Simulation summary

compound	space group	case	theory	result
Mn₃Fe₃GaSi	R3m	-	MACE-MPA-0 (machine-learned potential)	lowest optical-branch frequency at the BZ center (negative for an imaginary mode) 124.4 cm^-1
NaLiAl₂O₄	Pc	+2% (100) biaxial strain, out-of-plane dimension fixed	MACE-MPA-0 (machine-learned potential)	total energy per atom referenced to zero strain 3.462 meV/atom; direction-averaged in-plane stress σ_ip (positive for tension) 1.897 GPa